{"compound": "rocksalt-structured GaN with 16.7% of its cation sites taken by Li and 16.7% by Ta", "system": "zero stress, one Ga₃₂Li₈Ta₈N₄₈ special quasirandom structure (SQS)", "method": "PBEsol", "remark": "the same calculation in r2SCAN+rVV10 missed its lab check", "energy relative to the wurtzite phase [meV per formula unit]": 240.4}
{"compound": "hexagonal AlN (layered, basal planes fixed flat) with 12.5% Mg cation-site occupancy and a compensating N-site vacancy fraction of 4.17%", "system": "zero stress, one Al₄₂Mg₆N₄₆ special quasirandom structure (SQS)", "method": "PBEsol", "remark": "not checked against measurements", "energy relative to the wurtzite phase [meV per formula unit]": 107.3}
{"compound": "sphalerite-type AlN with Li and Ta occupying 8.33% and 8.33% of the cation sublattice, respectively", "system": "zero stress, one Al₄₀Li₄Ta₄N₄₈ special quasirandom structure (SQS)", "method": "r2SCAN", "remark": "not checked against measurements", "energy relative to the wurtzite phase [meV per formula unit]": 12.2}
{"compound": "NaCl-type ZnO with Si on 4.17% of cation sites, compensated by 4.17% cation-site vacancies", "system": "zero stress, one Zn₄₄Si₂O₄₈ special quasirandom structure (SQS)", "method": "HSE06 on r2SCAN+rVV10 geometries", "remark": "the same calculation in r2SCAN+rVV10 missed its lab check", "energy relative to the wurtzite phase [meV per formula unit]": 216.2}
{"compound": "rock salt AlN with Mg on 16.7% of the cation sites and Sn on 16.7% of the cation sites", "system": "stress-free, one quasi-random Al32Mg8Sn8N48 cell", "method": "r2SCAN+rVV10", "remark": "this method missed its lab check", "energy relative to the wurtzite phase [meV per formula unit]": 280.1}
{"compound": "rock salt Zn0.67Mg0.33O with Sc on 8.33% of the cation sites and compensating vacancies on 4.17% of the cation sites", "system": "stress-free, one quasi-random Zn26Mg16Sc4O48 cell", "method": "r2SCAN+rVV10", "remark": "this method missed its lab check", "energy relative to the wurtzite phase [meV per formula unit]": -65.1}
{"compound": "Sn-doped zinc-blende ZnO (2.08% of cation sites) with 2.08% compensating cation vacancies", "system": "zero stress, one Zn₄₆SnO₄₈ special quasirandom structure (SQS)", "method": "r2SCAN+rVV10", "remark": "not checked against measurements", "energy relative to the wurtzite phase [meV per formula unit]": 27.1}
{"compound": "NaCl-type Zn₀.₆₇Mg₀.₃₃O with Sc on 4.17% of cation sites, compensated by 2.08% cation-site vacancies", "system": "zero stress, one Zn₂₉Mg₁₆Sc₂O₄₈ special quasirandom structure (SQS)", "method": "r2SCAN+rVV10", "remark": "this method missed its lab check", "energy relative to the wurtzite phase [meV per formula unit]": -29.4}